With the study of a defect (r2SCAN+rVV10, against HSE06's band edges), we obtain for interstitial Mg (Mg_i) in In4Te3 (Pnnm) a ΔHf of the defect at EF = E_VBM + Eg/2 in its most favorable growth limit of 0.58 eV and a midgap interstitial formation energy E_form relative to the elemental phase of -0.59 eV.
Calculations on a (11-20) slab of Ni2Ga3 (P-3m1) (without spin polarization) with r2SCAN meta-GGA yield a surface energy of 1.41 J/m².
With RPBE, we obtain for a (116) slab of MnNi7As2 (I4/mmm) (slab: large) a RPBE-calculated hydrogen adsorption energy ΔE_H* of -0.60 eV, a RPBE-calculated nitrogen adsorption energy ΔE_N* of -0.05 eV and a RPBE adsorption energy difference E_ads(H) − E_ads(N) of -0.55 eV.
Calculations on ordered W0.5Mo0.5Si2 (P4/mmm) with r2SCAN meta-GGA yield a calculated energy band gap of 0.00 eV.
With HSE06 hybrid DFT, we obtain for Ca3In2O6 (I4/mmm) an E_form of -2.17 eV per atom.
Calculations on Ni31Si (I4/mmm) with r2SCAN meta-GGA yield a calculated energy band gap of 0.00 eV.
With HSE06 hybrid DFT, we obtain for MgTa2N4 (Cmcm) a calculated energy band gap of 1.33 eV.
Calculations on cubic double perovskite NaBa2OsO6 with r2SCAN meta-GGA yield a ρ of 6.84 g/cc, an energy relative to competing phases of -81 meV per atom, an atomization energy per atom of 5.24 eV per atom and a total DOS at the Fermi energy of 0.38 per eV per atom.